DFT results

Formula & Space group & Case & Method & Result \\
\hline
MoSi2-type Ti2Pd & I4/mmm & -1.5% uniaxial strain along [100] & LDA & density of states within about 0.2 eV of the Fermi level 0.631 states/eV per atom; mean Fermi velocity 4.069 10⁵ m/s; energy relative to the unstrained cell 1.915 meV/atom; uniaxial stress, positive in tension -2.468 GPa \\
NiAs-type scandium monotelluride & - & +1% equibiaxial strain in (11$\bar{2}$0) & r2SCAN & density of states within about 0.2 eV of the Fermi level 0.786 states/eV per atom; mean Fermi velocity 2.993 10⁵ m/s; energy relative to the unstrained cell 1.873 meV/atom; mean in-plane stress, positive in tension 1.194 GPa \\
Ta4NbW & C2/m & -1.6% biaxial strain in the (010) plane & HSE06 & density of states within about 0.2 eV of the Fermi level 0.893 states/eV per atom; energy relative to the unstrained cell 9.297 meV/atom; mean in-plane stress, positive in tension -5.352 GPa \\
Nb$_2$AlC & #160 & constrained to the Nb$_2$GaC lattice & rev-vdW-DF2 & density of states within about 0.2 eV of the Fermi level 0.388 states/eV per atom; mean Fermi velocity 4.814 10⁵ m/s \\
Y$_3$C$_2$ & #164 & - & PBEsol & density of states within about 0.2 eV of the Fermi level 0.448 states/eV per atom; Drude plasma energy (mean over directions) 2.225 eV; Drude plasma energy (in the basal plane) 2.626 eV; Drude plasma energy (along c) 1.030 eV; resistivity times mean free path, ρλ (mean over directions) 31.85 10⁻¹⁶ Ω m²; resistivity times mean free path, ρλ (in the basal plane) 23.18 10⁻¹⁶ Ω m² \\
GaSb$_4$P$_2$As$_3$ & #119 & - & SCAN+rVV10 & density of states within about 0.2 eV of the Fermi level 0.326 states/eV per atom \\
CoVO$_3$ & #148 & - & r2SCAN+rVV10 & density of states within about 0.2 eV of the Fermi level 0.495 states/eV per atom; spin polarisation near the Fermi level 97.88 %; largest spin moment on one atom 2.508 μB \\
NbCd3 & Pm-3m & - & HISS & density of states within about 0.2 eV of the Fermi level 0.363 states/eV per atom; mean Fermi velocity 5.601 10⁵ m/s \\
Sc$_4$In$_2$C & #139 & constrained to the Sc$_4$In$_2$O lattice & r2SCAN+rVV10 & density of states within about 0.2 eV of the Fermi level 0.973 states/eV per atom \\
LaFeGe3 & I4mm & - & optB88-vdW & density of states within about 0.2 eV of the Fermi level 0.537 states/eV per atom \\
RhCu$_5$ & #65 & sheared by +1.8% between the [100] and [001] axes & LDA & density of states within about 0.2 eV of the Fermi level 0.472 states/eV per atom \\
Ba$_3$GeN & #221 & constrained to the Ba$_3$SnN lattice & r2SCAN & density of states within about 0.2 eV of the Fermi level 1.478 states/eV per atom; Drude plasma energy (mean over directions) 2.705 eV; resistivity times mean free path, ρλ (mean over directions) 16.38 10⁻¹⁶ Ω m² \\
Ru$_2$Pt$_3$ & #166 & - & PBEsol & density of states within about 0.2 eV of the Fermi level 1.032 states/eV per atom; shear modulus (Hill average) 120.8 GPa; Young's modulus (Hill average) 320.1 GPa; elastic constant C11 546.7 GPa; elastic constant C12 218.3 GPa; elastic constant C13 185.4 GPa \\
Sc3Mo & Immm & - & rMS-RPBEl & density of states within about 0.2 eV of the Fermi level 1.157 states/eV per atom; mean Fermi velocity 2.100 10⁵ m/s \\
SnCoGe & F-43m & - & LDA & density of states within about 0.2 eV of the Fermi level 0.485 states/eV per atom; shear modulus (Hill average) 38.09 GPa; Young's modulus (Hill average) 104.2 GPa; elastic constant C11 197.9 GPa; elastic constant C12 97.50 GPa; elastic constant C44 31.63 GPa \\
HfPtS$_3$Te & #156 & - & LDA & density of states within about 0.2 eV of the Fermi level 0.185 states/eV per atom \\
NbRu$_2$Pt & #123 & sheared by +1.12% between the [100] and [001] axes & MS-PBEl & density of states within about 0.2 eV of the Fermi level 0.679 states/eV per atom; mean Fermi velocity 4.838 10⁵ m/s; energy relative to the unstrained cell 1.331 meV/atom; shear stress 2.616 GPa \\
AgTaPt$_2$ & #25 & - & HSE06 & density of states within about 0.2 eV of the Fermi level 0.458 states/eV per atom; mean Fermi velocity 6.069 10⁵ m/s \\
Y$_2$NiZn & #225 & - & BLYP & density of states within about 0.2 eV of the Fermi level 0.651 states/eV per atom; mean Fermi velocity 4.310 10⁵ m/s \\
SrCaRh$_2$Zn & #44 & - & MS-PBEl & density of states within about 0.2 eV of the Fermi level 0.726 states/eV per atom \\
Ta$_4$AlGe & #97 & - & PBEsol & density of states within about 0.2 eV of the Fermi level 0.605 states/eV per atom; shear modulus (Hill average) 112.5 GPa; Young's modulus (Hill average) 285.1 GPa; elastic constant C11 314.8 GPa; elastic constant C12 170.1 GPa; elastic constant C13 129.8 GPa \\
ZrAuIn & #194 & - & HSE06 & density of states within about 0.2 eV of the Fermi level 0.274 states/eV per atom \\
Ga3AlN3Sb & P3m1 & - & r2SCAN & density of states within about 0.2 eV of the Fermi level 0.117 states/eV per atom \\
LiMoOsAl & F-43m & +2.4% biaxial strain in the (001) plane, other dimensions held & LDA & density of states within about 0.2 eV of the Fermi level 0.135 states/eV per atom; energy relative to the unstrained cell 21.08 meV/atom; mean in-plane stress, positive in tension 10.02 GPa \\